Pb4Zr3TiO12 in Cm, S substituting for O (site 2 of 7), 8.33% S / HSE06 / a-axis lattice constant: 11.13 Å / b-axis lattice constant: 11.15 Å / unit-cell parameter c: 5.203 Å / average bond length at the dopant site (2 nearest neighbors): 2.605 Å / relative change in volume per atom: 13.77 %